First-principles data

| formula | space group | case | theory | remark | ΔE<sub>sub</sub> [eV] |
|---|---|---|---|---|---|
| Ta<sub>3</sub>B<sub>2</sub> | P4/mbm, tetragonal | vanadium atom occupying a Ta lattice site (12-fold site), 1 of 18 replaced | rMS-RPBEl | doubtful: it includes the strain energy of another functional's geometry | -0.28 |
| GaCoMnTa | F-43m, cubic | Ru atom occupying a Co lattice site (RuCo), 1 of 8 replaced | PET-OMat-S (machine-learned potential) | - | -0.19 |
| Sn<sub>2</sub>Mg<sub>2</sub>Sr | Cmme, orthorhombic | Ge atom occupying a Sn lattice site (GeSn) (4-fold site), 1 of 12 replaced | GGA-PBEsol | - | 0.17 |
| CaSi<sub>3</sub> | I4/mmm, tetragonal | Sc atom occupying a Ca lattice site (ScCa) (17-fold site), 1 of 16 replaced | HSE | doubtful: it includes the strain energy of another functional's geometry | -0.03 |
| Cu<sub>2</sub>AgSrSb<sub>2</sub> | P-3m1, trigonal | In atom occupying a Sb lattice site (InSb), 1 of 8 replaced | GGA-PBEsol | - | 0.50 |
| Ra2TeF2 | I4/mmm | As substituting for Te, 1 in 5 | HSE | doubtful: the cell's symmetry or starting geometry may have kept it from a lower structure | 2.86 |
| Ag2SiS3 | Cmc21 | Ga substituting for Si, 1 in 6 | r2SCAN+rVV10 | - | 0.46 |
| Zn<sub>3</sub>Zr<sub>4</sub>Hf | P4/mmm, tetragonal | W atom occupying a Zr lattice site (WZr) (next to 4 Hf, 4 Zn and 4 Zr), 1 of 16 replaced | r²SCAN | - | 1.35 |
| double perovskite TaAlSr<sub>2</sub>O<sub>6</sub> | - | Cd atom occupying a Ta lattice site (CdTa), 1 of 4 replaced | r2SCAN+D3(BJ) | - | 13.41 |
| Ga<sub>2</sub>Cu<sub>2</sub>Ag | P4/mbm, tetragonal | Pt atom occupying a Cu lattice site (PtCu), 1 of 12 replaced | HSE | - | -1.51 |
| Ni<sub>2</sub>Ge | P-62m, hexagonal | Zn atom occupying a Ge lattice site (ZnGe) (site 1 of 2), 1 of 9 replaced | GGA-PBEsol | - | 0.90 |
| tetragonal Pb<sub>3</sub>O<sub>4</sub> | - | Ir atom occupying a Pb lattice site (IrPb) (6-fold site), 1 of 12 replaced | r2SCAN+rVV10 | - | 0.63 |
| In<sub>3</sub>Pd<sub>2</sub> | P-3m1, trigonal | Mn atom occupying a Pd lattice site (MnPd), 1 of 12 replaced | MACE-MPA-0 (machine-learned potential) | - | 1.63 |
| Al<sub>7</sub>Ag<sub>5</sub> | Pm, monoclinic | Au atom occupying an Ag lattice site (AuAg) (site 1 of 4), 1 of 10 replaced | r²SCAN | - | -0.61 |
| Bi<sub>2</sub>Se<sub>3</sub>O<sub>10</sub> | C2/c, monoclinic | P atom occupying an O lattice site (PO) (site 4 of 5), 1 of 20 replaced | r²SCAN | - | 4.18 |
| scheelite-type ScVO4 | I41/a | Te substituting for Sc, 1 in 10 | GGA-PBEsol | - | 8.05 |
| Sn<sub>2</sub>Hg<sub>3</sub>Cs<sub>2</sub>S<sub>8</sub> | P-1, triclinic | Al atom occupying a Hg lattice site (AlHg) (3-fold site), 1 of 6 replaced | r²SCAN | - | -1.63 |
| Bi<sub>2</sub>S<sub>2</sub>Se | - | As atom occupying a Se lattice site (AsSe) in a sheet, 1 of 7 replaced | PBEsol+D3(BJ) | doubtful: it includes the strain energy of another functional's geometry | 1.85 |
| Pd<sub>6</sub>Y<sub>2</sub>P<sub>3</sub> | P31m, trigonal | Ta atom occupying an Y lattice site (TaY), 1 of 6 replaced | GGA-PBEsol | - | 3.56 |
| VBa<sub>2</sub>O<sub>4</sub> | P2<sub>1</sub>/c, monoclinic | Se atom occupying an O lattice site (Se<sub>O</sub>) (site 3 of 4), 1 of 16 replaced | vdW-DF-cx | doubtful: it includes the strain energy of another functional's geometry | 3.24 |
| Bi<sub>2</sub>Ge<sub>3</sub>O<sub>9</sub> | P6<sub>3</sub>/m, hexagonal | Ni atom occupying a Ge lattice site (NiGe), 1 of 6 replaced | HSE | - | 4.81 |
| B2 AlCo | - | Ge atom occupying a Co lattice site (GeCo), 1 of 16 replaced | SCAN | doubtful: it includes the strain energy of another functional's geometry | 2.66 |
| Mo₄SSeTe₆ | P1 | point defect Nb_Mo (site 2 of 4), 1/16 substitution | rev-vdW-DF2 | doubtful: it includes the strain energy of another functional's geometry | -1.41 |
| Sn<sub>3</sub>AgHf<sub>5</sub> | P6<sub>3</sub>/mcm, hexagonal | Zr atom occupying a Hf lattice site (ZrHf) (7-fold site), 1 of 20 replaced | DFT-LDA | doubtful: it includes the strain energy of another functional's geometry | -0.32 |